| Compound | System | Theory | Remark | Arrhenius activation energy referenced to the adsorbed state at 250 °C [eV] | log10 of the surface reaction rate constant relative to the adsorbed state, k in s⁻¹, T = 250 °C | log10 of the backward rate constant (s⁻¹) at 250 °C | log10 of the forward rate per site in s⁻¹ at 250 °C, ignoring the reverse reaction |
|---|---|---|---|---|---|---|---|
| amorphous SiO2 surface with an OH density of 4.1 nm⁻² | reaction O-H* + Mo(PhEt)2 → O-Mo(PhEt)(PhEt·H)* (Mo(PhEt)2 = bis(ethylbenzene)molybdenum), 10 Pa gas pressure, 1.45 nm² cell | transition-state theory on HSE06-D3(BJ)//r²SCAN+rVV10 | r2SCAN+rVV10 missed its lab check on sticking probabilities; a lower path may exist; an approximate top, which may be no true saddle; one patch of a glass that a learned potential made; the slab has a lower form | 1.21 | 1.1 | 4.6 | -1.8 |